[PBEsol] Ti₂Pd₃ in Cmcm, (110) facet, film 4.4 angstroms in thickness: surface energy = 1.9 J m-2
[r2SCAN] HfMo₂Ga₂, thin film exposing the (100) face, thickness t ≈ 10 Å (ordered-cell indices): work function Φ = 4.3 eV
[PBEsol] Ba₂AuTe₂F₂ in P4̄m2, point defect V_Ba (q = 0), vs. pure elements, 28 atoms/cell: ΔE_f = 5.5 eV
[r2SCAN+rVV10] NiAgCu₅ in R3m (remark: doubtful: it includes the strain energy of another functional's geometry): ΔH_f = 0.1 eV per atom
[HSE06] GaSe, point defect Se_Ga (q = 0) in a sheet, 36-atom supercell (remark: doubtful): theoretical width of the largest electronic gap close to E_F = 1.049 eV
[PBEsol] Ti₂PdZn in I4/mmm, point defect Zr_Ti, sublattice concentration 1/18: density of electronic states g(E) within roughly 0.4 eV on either side of the Fermi level = 1.091 states/eV per atom
[rMS-RPBEl] YZr₂Ga in Cmcm, (110) facet, film 8.3 angstroms in thickness (remark: doubtful: it includes the strain energy of another functional's geometry): surface energy = 1.5 J m-2
[BLYP] ordered Bi₂Se₀.₅S₀.₅ in P3̄m1, point defect Te_Se, sublattice concentration 1/6: density of electronic states g(E) within roughly 0.4 eV on either side of the Fermi level = 0.501 states/eV per atom
[r2SCAN+rVV10] Cu2HgSiS4 in Pmn21, Co substituting for Hg, 1 in 4: substitution energy E_sub = -0.4 eV
[r2SCAN] Mg₃Y₂Si₃N₈ in Pm, point defect V_N (q = 0) (site 1 of 6), 32-atom supercell: max. displacement of host atoms = 0.245 Å
[HSE06] Cu₃AsS₄ in I4̄2m, point defect P_As, sublattice concentration 1/4 (remark: doubtful: it includes the strain energy of another functional's geometry): substitution energy E_sub = -0.7 eV
[MACE-MPA-0 (machine-learned potential)] SrMoF₆ in Fm3̄m: isotropic shear modulus μ (Hill approximation) = 20.42 GPa, VRH-averaged elastic modulus E = 53.81 GPa, elastic stiffness c11 = 120.1 GPa, elastic stiffness c12 = 13.58 GPa, elastic stiffness c44 = 9.34 GPa, Poisson's ratio (Hill) = 0.317
[r2SCAN] K₈Au₂TeCl₅ in Fmm2, short dopant–dopant distance: E(pair) − E(isolated defects) = -2.016 eV
[PBEsol] Ta₃Mo in Fm3̄m, point defect V_Ta (q = 0) (next to 4 Mo and 4 Ta), 32-atom supercell: density of electronic states g(E) within roughly 0.4 eV on either side of the Fermi level = 1.007 states/eV per atom
[HSE06] ZrPd₂ in I4/mmm, point defect V_Pd (q = 0), 27-atom simulation cell, Pd-rich chemical potentials (remark: doubtful: it includes the strain energy of another functional's geometry): ΔE_f = 2.2 eV
[r2SCAN] Zr₅Al₃ in I4/mcm: mean atomic volume = 21 Å³/atom